Simulation summary

Task: estimate the RPBE//rev-vdW-DF2 result for the reaction Ru(cymene)(tmm)* + O* → Ru(cymene)* + CH2C(CH2)CH2O* on Ru(0001) precovered with 7.5 O per nm² (1.59 nm² cell, cymene: p-cymene, tmm: trimethylenemethane) (remark: only an estimate, as no saddle converged).
Answer: activation energy relative to the separately adsorbed reactants 0.92 eV

Task: estimate the rev-vdW-DF2 result for the reaction NH2* + O* → NH* + OH* on Mo(110) (remark: this method missed its lab check).
Answer: activation energy relative to the separately adsorbed reactants 1.00 eV